Calculated properties

Calculations on the complex formed by an interstitial hydrogen atom and substitutional aluminum on the hafnium site (H_{i}–Al_{Hf}) in ferroelectric orthorhombic HfO2 with HSE06 yield a binding energy (positive if they attract) (Al_Hf(0) + H_i(+1) → Al_Hf–H_i(+1)) of 0.30 eV, a binding energy (positive if they attract) (Al_Hf(-1) + H_i(+1) → Al_Hf–H_i(0)) of 0.83 eV and a binding energy (positive if they attract) (Al_Hf(-1) + H_i(-1) → Al_Hf–H_i(-2)) of -0.02 eV.